Task: estimate the r2SCAN on HSE06 geometries result for a Zr–Zr defect pair (Zr(Hf)–Zr(Hf)) in o-HfO2 (space group Pca2_1) (charge -1, spin 1/2, about C1 symmetry, nucleus: O with 2 Hf at 2.11 to 2.12 Å and 2 Zr at 2.20 to 2.26 Å, 2.2 Å from the atom with the most spin) (remark: the electron may be partly the host's own; in a test radical the isotropic part was over 25% off the all-electron value).
Answer: isotropic hyperfine parameter a for ¹⁷O -10.7 MHz and electron–nuclear dipolar coupling constant T for ¹⁷O (A∥ = A_iso + 2T) -6.17 MHz